Calculated properties

BiSbS3 [P2_13, #198] by r2SCAN+rVV10 => computed band gap 1.30 eV
Cu4Pd12S7 [I-43m, #217] by DFT (r2SCAN) => bulk modulus 137 GPa
CoNi2 [Immm, #71] by DFT (r2SCAN) => formation energy -0.01 eV/atom
Ni6GeP2 [P-62m, #189] by DFT (r2SCAN) => formation energy -0.40 eV/atom
Be2GeSiBN5 [C2] by DFT (r2SCAN) => volume 8.1 Å³/atom
Zr3Ti6SbO20 [P1, #1] by DD-r2SCANH with spin-orbit coupling => computed band gap 2.36 eV
double perovskite Ba2ScNbO6 [Fm-3m] by hybrid DFT (HSE06) => computed least direct gap 4.23 eV, computed band gap with spin-orbit coupling 4.20 eV
EuGe26Si26Se [R3m] by DFT (r2SCAN) => formation energy 0.06 eV/atom
LaYC2As [P4/mmm, #123] by DFT (r2SCAN) => net magnetic moment 0.00 μB/atom
KSr3Cu3Si5 [P3m1, #156] by r2SCAN+rVV10 => formation energy -0.24 eV/atom
lanthanum oxybromide [P4/nmm, #129] by r2SCAN+rVV10 => bulk modulus 59 GPa
NaAgAl2O4 [P-3m1, #164] by r2SCAN+rVV10 => bulk modulus 164 GPa